Formula & Space group & System & Functional & Result \\
\hline
orthorhombic AuAg$_2$Bi$_2$ & Cmce & -1.2% (100) biaxial strain & r²SCAN & a 10.98 Å; b-axis length 8.648 Å; unit cell dimension c 4.908 Å; volumetric mass density 11.84 g/cc; average nearest-neighbor distance ⟨d$_{NN}$⟩ 2.917 Å; minimum first-shell distance around Ag 2.834 Å \\
LaNO4 & I41/amd & - & PBE & a 7.089 Å; unit cell dimension c 6.039 Å; volumetric mass density 4.748 g/cc; average nearest-neighbor distance ⟨d$_{NN}$⟩ 1.572 Å \\
tetragonal MgLaYO$_4$ & I4mm & pressure: 4 GPa & r²SCAN & a 3.794 Å; unit cell dimension c 12.09 Å; volumetric mass density 6.031 g/cc; average nearest-neighbor distance ⟨d$_{NN}$⟩ 2.061 Å; minimum first-shell distance around Mg 1.897 Å; longest Mg–neighbour distance in the first coordination sphere 2.276 Å \\
TiVS4 & - & sheet & PBEsol & a 3.234 Å; b-axis length 5.605 Å; average nearest-neighbor distance ⟨d$_{NN}$⟩ 2.356 Å; vertical distance between the top and bottom atoms 2.934 Å \\